DFT results

1. A15 AuV3, Rh substituting for vanadium, 1 of 24 replaced: HSE substitution energy -0.59 eV
2. MgHfSn2 in R-3m, (10-10) surface, 8.6 Å film: HSE (remark: doubtful: it includes the strain energy of another functional's geometry) surface formation energy 0.91 J/m2
3. GaNiPdMn (100) surface in I-4m2, 3.8 Å slab: MGGAC net magnetic moment μ 1.17 Bohr magnetons per atom
4. Sn7GeSi6 in R3m, Pb substituting for Sn (site 6 of 7), 1 of 21 replaced: vdW-DF3-opt1 DOS near EF (about ±0.4 eV) 0.172 states/eV per atom
5. Hf2GaN in R3m, (11-20) surface, 9.5 Å film: r²SCAN nearest-neighbor distance averaged over all atoms 2.297 Å, z_max − z_min of the slab's atomic positions 7.986 Å, minimum atomic pair distance r_min 2.067 Å
6. Mg3MoO6 in R3, Au substituting for Mg (site 2 of 3), 8.33% Au: MGGAC net magnetic moment of the simulation cell (spin only) 1.002 μ_B, largest atomic spin magnetic moment 0.542 μ_B
7. In6NPAs4 in Pm, neutral In-site vacancy (site 5 of 6), 24-atom cell, μi = μi(pure element): MS1 (remark: doubtful: it includes the strain energy of another functional's geometry) formation energy 2.45 eV
8. ScFrSe2 in P6_3/mmc, As substituting for Se, 1 of 16 replaced: GGA-PBEsol (remark: doubtful: the moment doesn't fit the electron count, so bands are partly filled on this k-mesh) net magnetic moment of the simulation cell (spin only) 0.532 μ_B, largest atomic spin magnetic moment 0.157 μ_B